compound & space group & system & theory & remark & result \\
\hline
AuNiO2 & R-3m & - & HSE06 hybrid DFT & - & E_f -0.68 eV/atom \\
orthorhombic Pb₃S₂Se & Immm & - & DFT (PBEsol) & - & volume 26.5 A^3/atom \\
Ga2AlBAs4 & I-42m & - & GFN1-xTB (tight binding) & - & bulk modulus K 75 GPa \\
CuPt4Al5 & P4/m & - & LDA+SOC & - & mean density of states in a window of roughly ±0.2 eV centred on E_F 0.329 states/eV per atom \\
hexagonal Ti₄GaO₂S & P6̄m2 & - & HSE06 hybrid DFT & - & E_f -1.65 eV/atom \\
tetragonal HfPtPdAu & I4̄m2 & - & r2SCAN meta-GGA & - & frequency of the lowest Γ-point optical mode (negative values denote imaginary frequencies) 105.0 1/cm \\
monoclinic Ca₂PbBr₆ & C2/m & ε_biax = +1.2% in the (001) plane & rVV10 & - & E_strain 0.952 meV per atom; mean in-plane stress (negative in compression) 0.374 GPa \\
tetragonal CaRhGeSi₂ & I4mm & - & PET-OMat-S (machine-learned potential) & without LO-TO splitting & highest Γ-point phonon frequency 346 1/cm \\